* FeSb2O(CO2)F11 (P1), element: O: HSE06, with a core hole spread of O 1s binding energies across sites (HSE06) 1.68 eV
* Ba8Al16O31 (P312, trigonal), element: O: HSE06, with a core hole spread of O 1s binding energies across sites (HSE06) 0.42 eV
* Ca6La6ScGa6Al6Hf6SbO48 (R-3, rhombohedral), element: O: HSE06, with a core hole spread of O 1s binding energies across sites (HSE06) 0.44 eV
* Fe2Sb2O(CO2)2F14 (P1, triclinic), element: O: HSE06, with a core hole spread of O 1s binding energies across sites (HSE06) 2.63 eV